Task: estimate the r2SCAN+rVV10 result for C11H20Cl2GeN2 (Cc).
Answer: electron density of states mass 4.4 m_e, effective density of conduction states at 300 K 2.3e+20 per cm³, distance to the next conduction band 0.00 eV, hole mass 28 m_e, hole density of states mass 15 m_e and effective density of valence states at 300 K 1.5e+21 per cm³